DFT results

compound & symmetry & case & theory & remark & result \\
\hline
Ge(110), with one H on each top Ge atom & - & etch step (*Ge)(*GeH)GeF2 + HF(g) + HF(g) → (*Ge)GeF3 + *GeH2 + HF(g) (HF breaking the Ge-Ge chain bond, with a second HF as the proton's relay; once the site has reacted with 1 HF), 1.36 nm² cell & r²SCAN+rVV10 & - & lower bound on the wavenumber of the unstable (imaginary) mode at the TS 1048 cm-1 \\
the aqueous equilibrium [Ge(C2H3O2)(C2H4O2)(OH)3] ⇌ [Ge(C2H3O2)2(OH)3]⁻ + H⁺ & - & ligand, in any protonation state: acetate & PBE0-D3(BJ)/SMD//B3LYP-D4 with no outer waters and a literature proton hydration energy & the same calculation in ωB97M-V/SMD missed its lab check; the method's mean absolute error on like measurements is 4.1 log units & pK_a at 25 °C 3.3 \\
aluminum nitride & - & N–Zr complex (Nᵢ–Zr_Al), charge +1, spin 1/2, about C1 symmetry, nucleus: N with 1 N at 1.34 Å, 2 Al at 1.87 to 1.91 Å and 1 Zr at 2.16 Å, part of the defect, 1.34 Å from the atom with the most spin & hybrid DFT (HSE06) & - & ¹⁴N A-tensor eigenvalue of smallest magnitude -8.42 MHz; ¹⁴N A-tensor eigenvalue of intermediate magnitude -9.50 MHz; A(¹⁴N) principal value (largest in magnitude) 36.6 MHz; core contribution to A_iso(¹⁴N) -14.6 MHz \\
the aqueous oxidation of the Si-Si bond of Si(OH)3-Si(GeH3)3 (a cluster model of SiGe) by H2O2 & - & 3 further explicit waters, etchant at 1 mol/L, multistep oxidation & r²SCAN-D4/SMD//B3LYP-D4 & this method missed its lab check & free energy of the pre-reaction complex with respect to the isolated reactants at 25 °C 13.8 kJ/mol; ΔG_IM relative to the sum of the isolated reactants (adduct intermediate, T = 25 °C) 54.1 kJ/mol; ΔG‡ of TS2 measured from the separated reactants at 25 °C (Si–O formation with Si–Si and O–O scission and 2 H transfers) 50.1 kJ/mol; ΔG of the product complex vs. separated reactants (25 °C) -500.0 kJ/mol \\
LaF₃ (0001) surface & - & ligand transfer F* + BF2Cl → Cl* + BF3, which hands Cl to a top La atom (originally bonded to 9 F), 1.33 nm² surface cell & transition-state theory on HSE06-D3(BJ)//r²SCAN+rVV10 & r2SCAN+rVV10 missed its lab check on barriers; a higher saddle may lie on the way; a lower path may exist; the products lie above the transition state & log10 of the surface reaction rate constant in s⁻¹ at 150 °C, from the adsorbed state 9.9; log10 of the surface reaction rate constant in s⁻¹ at 250 °C, from the adsorbed state 10.6; log10 of the surface reaction rate constant in s⁻¹ at 350 °C, from the adsorbed state 11.0 \\
alpha-quartz SiO2 & P3221 & Hf on Si's site next to interstitial Na, charge 0, spin 1/2, about C1 symmetry & hybrid DFT (HSE06) & this charge is never the stable one & total spin population on the Hf atoms 0.58 electrons; total spin population on the Na atoms 0.01 electrons; total spin population on the O atoms 0.38 electrons; total spin population on the Si atoms 0.03 electrons \\
monoclinic HfO₂(001) sandwiched between TiN(111) electrodes & - & Ti atom (bonded to 3 N at 2.00 to 2.14 Å and 3 O at 2.03 to 2.17 Å; bonded to the added O; in the electrode's outer plane) at interstitial O (0.9 Å outside the electrode's outer plane) in a stack & DFT (r2SCAN) & one small model of the interface & ground-state Bader charge of Ti 1.83 e \\
HZO & Pc, #7 & S atom occupying an O lattice site (SO), on the O sublattice with 2 Hf and 1 Zr neighbours, average bond length 2.11 Å, total magnetization 0 μB for q = +2 and 1 μB for q = +1, in a metastable structure at q = +1 & DD-r²SCAN & one charge is never the lowest (negative U) & mass-weighted displacement ΔQ between charge states +2 and +1 6.02 amu^½ Å; max. atomic displacement, +2/+1 0.72 Å \\
amorphous In-Zn mixed oxide with a molar In-to-Zn ratio of 5:1 & - & O atom (bonded to 3 In; 3.99 Å from the defect) at interstitial H (charge -1; as H on metal; nearest metals Zn at 1.7 Å, In at 1.9 Å, In at 2.3 Å, In at 3.1 Å and In at 3.4 Å) & HSE06 on r²SCAN geometries & such values missed their lab check; a learned potential made the glass; usually not the lowest form at this charge & ¹⁷O quadrupolar coupling constant C_Q 2.59 MHz \\
amorphous In-Zn oxide (In:Zn = 1:3) & - & O atom (neighbours Zn at 1.95 Å (which has 4 O), Zn at 2.03 Å (5 O), Zn at 2.11 Å (4 O), In at 2.19 Å (5 O); 1.75 Å from the defect) at an O vacancy (charge +2; the missing O was bonded to 1 In and 2 Zn; nearest metals Zn at 2.2 Å, In at 2.2 Å, Zn at 2.2 Å, Zn at 2.5 Å and Zn at 2.8 Å) & r²SCAN ΔSCF & not checked against measurements; a learned potential made the glass; without the cell's charged background, about 0.2 eV higher per unit of positive charge & O 1s core-level shift (CLS) from the mean O binding energy in the pristine film 0.11 eV \\
Dy2O3 & Ia-3 & Pt on Dy's site, on the 24d site with 6 O neighbours at a mean 2.28 Å & hybrid DFT (HSE06) & - & shortest Pt–O bond length, q = -1 1.99 Å; Pt dopant offset from the lattice site at q = -1 0.84 Å; shortest Pt–O bond length, q = -3 2.00 Å; Pt dopant offset from the lattice site at q = -3 1.31 Å \\
hexagonal hafnium & P6₃/mmc, #194 & (10-10)[-12-10] shear loading, all other σ_ij = 0 & DFT (r2SCAN) & - & Cauchy shear stress at 12.2% shear strain 5.02 GPa; Cauchy shear stress at 14% shear strain 4.44 GPa \\